* clean Al(100) surface after uptake of 18.9 F atoms/nm², reaction 1/2 F2(g) → F(surface), surface area of 1.27 nm² per cell: RPBE//r²SCAN+rVV10 (remark: r2SCAN+rVV10 missed its lab check; a rebuilt layer, which a real surface needn't reach) average reaction energy from zero to this coverage -4.27 eV, average reaction energy from 12.6 per nm² to this coverage -4.38 eV